First-principles data

Formula & System & Functional & Result \\
\hline
the transition state of the gas-phase protolysis MoCl4 + H2O2 → Mo(OOH)Cl3 + HCl & triplet path & ωB97X-D3(BJ) & Mo-Cl distance (breaking bond) 2.56 Å; Mo-Cl Mayer bond order (breaking bond) 0.57; H-O distance (breaking bond) 1.30 Å; H-O Mayer bond order (breaking bond) 0.35; Mo-O distance (forming bond) 2.06 Å; Mo-O Mayer bond order (forming bond) 0.85 \\
pre-reactive complex for the protonolysis reaction Mo(NH2)Cl4 + NH3 → Mo(NH2)2Cl3 + HCl in the gas phase & calculated as a doublet & ωB97X-D3(BJ) & Mo-Cl distance (bond that the reaction breaks) 2.30 Å; Mo-Cl Mayer bond order (bond that the reaction breaks) 1.05; H-N distance (bond that the reaction breaks) 1.02 Å; H-N Mayer bond order (bond that the reaction breaks) 0.96; Mo-N distance (bond that the reaction forms) 2.31 Å; Mo-N Mayer bond order (bond that the reaction forms) 0.43 \\